First-principles data

Σ53 (6-41)[11-2] symmetric tilt grain boundary in CsCl-type RhAl; PBEsol (remark: not checked against measurements); grain boundary energy: 1.650 J/m²
asymmetric 48.9° grain boundary (1 -4 0)/(-10 -2 7) (Σ51) in fcc Al; PBEsol (remark: not checked against measurements); grain boundary energy: 0.57 J/m²
the (305)[010] symmetric tilt grain boundary in C11b MoSi2; r2SCAN (remark: not checked against measurements; a lower structure may exist); grain boundary energy: 2.059 J/m²; excess volume per area: 0.24 Å
Σ79 (10 7 3)[-111] symmetric tilt grain boundary in bcc W; RPBE (remark: the same calculation in r2SCAN missed its lab check); grain boundary energy: 2.440 J/m²
(31-44) twin boundary of WC (WC structure); PBEsol (remark: not checked against measurements); grain boundary energy: 3.931 J/m²
Σ3 (110) twist grain boundary in bcc Mo; r2SCAN (remark: this method missed its lab check); grain boundary energy: 0.673 J/m²; excess volume per area: 0.07 Å
asymmetric 51.7° grain boundary (6 -8 5)/(2 0 -1) (Σ25) in fcc Ir; r2SCAN (remark: not checked against measurements); grain boundary energy: 1.8 J/m²
the (30-34) twin boundary in WC-type MoP; RPBE (remark: not checked against measurements); grain boundary energy: 1.314 J/m²
the Σ39 (111) twist grain boundary in fcc Rh; RPBE (remark: the same calculation in r2SCAN missed its lab check); grain boundary energy: 0.600 J/m²
Σ73 (830)[001] symmetric tilt grain boundary in fcc Cu; PBEsol (remark: the same calculation in r2SCAN missed its lab check); grain boundary energy: 1.103 J/m²
Σ5 (790)/(11 -3 0)[001] asymmetric tilt grain boundary in bcc Ta; r2SCAN (remark: this method missed its lab check); grain boundary energy: 1.581 J/m²; excess volume per area: 0.21 Å
Σ5(430)/(100)[001] asymmetric tilt GB in fcc Ag; PBEsol (remark: the same calculation in r2SCAN missed its lab check); grain boundary energy: 0.668 J/m²